Computed values

Calculations on a Hf atom (bonded to 4 Cl, and to 2 N of the surface) of intact adsorbed HfCl4 on TiN(111) with a full NH adlayer extending the nitrogen sublattice (coverage 1.08 × 10¹⁴ cm⁻²) with PBEsol ΔSCF on r2SCAN+rVV10 geometries (remark: its lab check passed, but had no case like this; an idealized termination; its calibration, in a metal, may not carry over; less sure for a transition metal in a compound) yield a BE(Hf 4f7/2) relative to the Fermi edge with single-line experimental calibration of 16.25 eV.